Calculated properties

* KBa2GdSe4 (I4/mmm): r²SCAN+rVV10 theoretical smallest direct gap 2.16 eV
* Tl3HgBr5 (I4/mcm): HSE06 theoretical smallest direct gap 2.55 eV